First-principles data

Crystal & System & Method & Remark & Result \\
\hline
wurtzite-type AlN with indium substituted on 33.3% of the cation sites & zero pressure, single Al$_{32}$In$_{16}$N$_{48}$ SQS realization, uniform (no nucleation or domain walls) switching through the layered hexagonal structure & DFT (LDA) & not checked against measurements & barrier height for polarization switching 324.9 meV per formula unit; energy of the polarization-reversed state with respect to the starting state, for a fixed dopant arrangement -0.2 meV per formula unit; P$_{sp}$ (half the switching charge along c) 127.8 μC cm⁻² \\
Ru6 cluster on Ta(110) & putative global minimum, unreacted with the surface & DFT-PBEsol & the same calculation in r2SCAN+rVV10 missed its lab check & island binding energy per atom with respect to well-separated adatoms (> 0 if bound) -0.05 eV; energy cost of splitting off one atom as an isolated adatom -0.05 eV; formation energy per metal atom (reference: bulk metal) 0.09 eV; cohesive energy per atom of the adsorbed cluster, including its bonding to the surface, vs. free atoms (positive = bound) 7.68 eV; reaction energy for dissociation into adsorbed fragments of 4 and 2 atoms 0.08 eV; reaction energy for dissociation into adsorbed fragments of 3 and 3 atoms 0.12 eV \\